First-principles data

r2SCAN+rVV10 run on bare Mo(110), reaction MoO2Cl2 → MoO2Cl* + Cl* at a full inhibitor layer of trimethoxy(propyl)silane (bound by Si(nPr)(OMe)3 → SiC5H13O2* + CH2O* + ½ H2; 2.0 per nm²), less one molecule per cell,, 1.54 nm² cell (remark: not checked against measurements) finished: reaction energy with the products still adsorbed, referenced to the separated reactants = -5.64 eV
rev-vdW-DF2 run on splitting of CHCHO* into co-products HCO* and CH* on the (10-15) face of ruthenium (remark: not checked against measurements) finished: surface reaction energy ΔE, each adsorbate in its own cell = -0.46 eV